Crystal	System	Functional	Remark	Transition level above valence band of 4H-SiC (+1/0) [eV]
interstitial H near the interface of nitrided SiO2 on 4H-SiC(11-20)	3.8 Å into the amorphous SiO2 from interface 2, bonded to 1 N at charge +1, bonded to 1 Si at charge -1	TASK	one site in one model; one charge is only metastable; its depth differs with its charge; the same calculation in HSE06 missed its lab check	3.36